DFT results

r²SCAN+rVV10 gives orthorhombic Ba₂Bi₃Mg in Pnma an electrons per atom (filled shells, Ba 5p) of 6.0, a band centre from the Fermi level (filled shells, Ba 5p) of -13.85 eV, an electrons per atom (filled shells, Bi 6s) of 1.8, a band centre from the Fermi level (filled shells, Bi 6s) of -10.43 eV, an electrons per atom (filled shells, Bi 6p) of 4.3 and a band centre from the Fermi level (filled shells, Bi 6p) of -1.92 eV.
Measurements on Mg3SiO4F2 (Pnma) find a density of 3.194 g/cm³ (fluor-norbergite, X-ray density). DFT-r2SCAN predicts that Mg3SiO4F2 in Pnma has a shear modulus of 73.3 GPa, a Young's modulus of 183 GPa, a Poisson ratio of 0.25, a density of 3.21 g/cm³, a hydrostatic bulk modulus of 122 GPa and a universal anisotropy index of 0.10.
DFT-r2SCAN predicts that hexagonal Ge₂LaMn₆Sn₄ in P6/mmm has an electrons per atom (filled shells, La 5d) of 2.6, a band centre from the Fermi level (filled shells, La 5d) of -2.80 eV, an electrons per atom (filled shells, La 4f) of 0.2, a band centre from the Fermi level (filled shells, La 4f) of -1.85 eV, an electrons per atom (filled shells, Mn 3d) of 5.6 and a band centre from the Fermi level (filled shells, Mn 3d) of -3.13 eV.
DFT-r2SCAN predicts that ScCoGa2 in Pnma has an absorption of a small sphere in water (400 to 700 nm) of 15 μm²/μm³ and an absorption of a small sphere in water (700 to 1350 nm) of 5.2 μm²/μm³.
DFT-r2SCAN predicts that orthorhombic GeMg₂S₄ in Pnma has a shear modulus of 32.1 GPa, a Young's modulus of 81.2 GPa, a Poisson ratio of 0.27, a density of 2.87 g/cm³, a hydrostatic bulk modulus of 57.3 GPa and a universal anisotropy index of 0.28.
DFT-r2SCAN predicts that orthorhombic BaO₈Si₂U in Cmcm has a field gradient Vzz (Ba) of 7.76 ×10²¹ V/m², a field gradient's asymmetry (Ba) of 0.23, a quadrupole coupling size (Ba) of 44.3 MHz, a highest NQR line (Ba) of 22.3 MHz, a field gradient Vzz (U) of 85.3 ×10²¹ V/m² and a field gradient's asymmetry (U) of 0.29.
DFT-r2SCAN gives monoclinic B₂C₃La₂ in C2/m an electrons per atom (filled shells, La 5d) of 1.6, a band centre from the valence band top (filled shells, La 5d) of -2.94 eV, an electrons per atom (filled shells, La 4f) of 0.2, a band centre from the valence band top (filled shells, La 4f) of -1.66 eV, an electrons per atom (filled shells, B 2p) of 2.3 and an electrons per atom (filled shells, C 2p) of 3.4.
r²SCAN+rVV10 gives hexagonal BaOTeZn in P6₃mc a quadrupole coupling size (Zn) of 21.5 MHz, a highest NQR line (Zn) of 6.44 MHz, a field gradient Vzz (O) of 5.93 ×10²¹ V/m², a field gradient's asymmetry (O) of 0.00, a quadrupole coupling size (O) of 3.67 MHz and a highest NQR line (O) of 1.10 MHz.